Simulation summary

CuO6Sc3 [No. 2], lattice fixed to that of Gd3CuO6 by PBEsol -> mean nearest-neighbour distance 2.003 Å, first-shell ⟨d⟩ at the Sc site 2.304 Å
Ga5N4P [No. 44] by PET-OMat-S (machine-learned potential) -> E_form -0.37 eV/atom